Compound & Space group & Case & Theory & Remark & Result \\
\hline
Mo(110)-(2×1)-O (0.5 ML, threefold hollow sites) & - & aniline adsorbed, lateral cell area: 1.12 nm² & transition-state theory on rev-vdW-DF2//r2SCAN+rVV10 & not checked against measurements & Arrhenius activation energy Ea,des for desorption of the intact molecule, T = 250 °C 1.09 eV; log10(k_des/s⁻¹) for molecular desorption at 150 °C 4.9; log10(k_des/s⁻¹) for molecular desorption at 250 °C 7.4; log10(k_des/s⁻¹) for molecular desorption at 350 °C 9.1; log10(k_des/s⁻¹) for molecular desorption at 450 °C 10.2 \\
bixbyite In2O3 & Ia-3 & interstitial O next to interstitial O, charge -2 & r²SCAN & - & In Bader charge (one atom, 1.4 Å from the defect center) 1.96 e; O Bader charge (one atom, 1.5 Å from the defect center) -1.29 e; O Bader charge (one atom, 1.8 Å from the defect center) -0.73 e; O Bader charge (one atom, 2.2 Å from the defect center) -1.28 e; In Bader charge (one atom, 2.3 Å from the defect center) 1.93 e; partial charge q from Bader analysis of one O atom 2.4 Å away from the defect center, the lower in signed value of 2 types there -1.27 e \\
gas-phase reaction IrF3 → IrF2 + F & - & - & ωB97M-V//PBE0-D3(BJ) & not checked against measurements & enthalpy change for the reaction at 298 K 293.1 kJ mol⁻¹ \\
amorphous form of InGaZnO₄ & - & metal with a share of the trapped electrons at interstitial H (charge -1; with two electrons trapped on metals) & LAK ΔSCF on r2SCAN geometries & not checked against measurements; a learned potential made the glass; without the cell's charged background, about 0.2 eV higher per unit of positive charge; some sites may ionize in a larger cell; some sites include a lasting rearrangement of the glass; most sites are probably less stable than at charge +1 & Ga 2p XPS binding-energy shift from the element's average in the defect-free film (mean over 18 Ga-occupied sites) -0.58 eV; minimum Ga 2p core-level binding-energy shift over 18 Ga sites (relative to the Ga mean in the defect-free film) -1.13 eV; XPS binding-energy shift of Ga 2p from the gallium average in the defect-free film (highest value among 18 sites where the probed atom is Ga) -0.14 eV \\
amorphous SiO2 with 4.1 OH per nm² & - & reaction aniline → NHPh* + H* (by N-H scission, opening one of the surface's Si-O bonds), 1.45 nm² cell & optB88-vdW//r2SCAN+rVV10 & r2SCAN+rVV10 missed its lab check on barriers; one patch of a glass that a learned potential made; the slab has a lower form & transition-state energy relative to the adsorbed state 1.77 eV; transition-state energy referenced to the reactants at infinite separation 0.47 eV \\
fluorinated β-Ga₂O₃ (010) surface with an F coverage of 11.6 nm⁻² & - & ligand transfer F* + SiHCl(CH3)2 → H* + SiFCl(CH3)2, which hands H to a top Ga atom (originally bonded to 3 F and 2 O), lateral cell area of 1.37 nm² & RPBE//r2SCAN+rVV10 & r2SCAN+rVV10 missed its lab check on barriers; the surface is metastable, as it has a lower form & intrinsic barrier from the adsorbed state 0.52 eV; energy of the TS referenced to the separated reactants 0.49 eV; reverse activation barrier relative to the adsorbed products 1.20 eV; overall barrier height with desorption, max(Ej − Ei) for state j after state i 0.52 eV \\
bare monoclinic WO3(001) & - & ordered monolayer of the amine C4H11N (R-NH2 → RNH2*, R = butyl), 1.84 molecules per nm², 1 per cell & rev-vdW-DF2 & this kind of calculation missed its lab check & monolayer thickness (top atom of the uncoated surface to top atom of the molecules, excluding H) 2.3 Å \\
Ni(CH₂CHCH₂)(CH₂CHCH) adsorbed on Ni-terminated δ-Ni₂Si(100) (axes b < a < c) & - & - & rev-vdW-DF2 & - & sum of net atomic Bader charges over the adsorbate -0.89 e; work function shift on adsorption at 1 adsorbate per 1.05 nm² -0.67 eV; highest harmonic vibrational frequency of the adsorbate 3067 cm^-1 \\
one Au atom on free-standing monolayer h-BN with a six-atom hole (one ring) whose 6 rim atoms each carry one H & - & where it lands, in a periodic sheet of 72 atoms & r2SCAN+rVV10 & - & highest occupied level relative to vacuum on the atom side -5.40 eV; absolute LUMO level on the vacuum scale, atom side -4.10 eV \\
rhombohedral Bi2Te3 & R-3m & As on Te's site, on the 6c site with 3 Bi + 2 Te neighbours at a mean 3.36 Å & DD-RSH-CAM + a hydrogenic model with r2SCAN's band mass & spin-orbit coupling matters here, and is left out; this method missed its lab check & transition level ε(0/-) measured from the VBM 0.00 eV; transition level ε(0/-) measured down from the CBM 0.70 eV \\
S at the asymmetric 31° grain boundary (-5 -3 4)/(-3 2 1) in θ-CuAl2 & - & energetically lowest configuration sampled, 3.63 solute atoms per square nanometre & r2SCAN + Landauer transport & this method missed its lab check on pure metals' clean boundaries; the solute changed the boundary's structure; a lower structure may exist & increase in resistance-area product over the clean boundary 0.522 fΩ m²; RA 1.52 fΩ m²; mean probability of electron backscattering into the (5̄ 3̄ 4) grain for incidence from that grain 59.6 %; mean probability of electron backscattering into the (3̄ 2 1) grain for incidence from that grain 58.4 %; areal Landauer conductance 0.3881 ×10¹⁵ S/m² \\
the gas-phase dissociative electron attachment e⁻ + SiMe3I → SiMe2I + CH3⁻ & - & - & CCSD(T)//ωB97X-D3(BJ) & not checked against measurements & thermodynamic threshold energy at 0 K 3.82 eV \\
(CH3)2NNH2 adsorbed on Rh(111) precovered with 6.0 N per nm² & - & 1.01 nm² cell & rev-vdW-DF2 & the layer has a lower arrangement that the search missed & shortest N–Rh bond length between adsorbate and surface 2.12 Å; longest C-N bond length in the adsorbate 1.48 Å; length of the N–N bond in the adsorbed state 1.47 Å \\
atomic boron adsorbed as a layer on Ru(101̄1) & - & simulation cell of 0.93 nm² in the surface plane & rev-vdW-DF2 & - & work function at a coverage of 22.7 per nm² 5.24 eV; average net Bader charge on each adsorbate at 22.7 nm^-2 -0.04 e; work function at a coverage of 23.8 per nm² 5.11 eV; average net Bader charge on each adsorbate at 23.8 nm^-2 -0.03 e \\
gas-phase oxidative addition RhCp + CH4 → RhH(CH3)Cp & - & - & ωB97X-D3(BJ) & - & entropy of reaction at 298 K and 1 bar -132.0 J/(mol K); zero-point energy correction to the reaction enthalpy 1.4 kJ mol⁻¹ \\
SiMe3(OMe) adsorbed on bare Cu(111) & - & non-dissociative adsorption, θ = 1.14 nm⁻² & rev-vdW-DF2 & the same calculation in r2SCAN+rVV10 missed its lab check & adsorption energy E_ads (negative = exothermic) -0.50 eV \\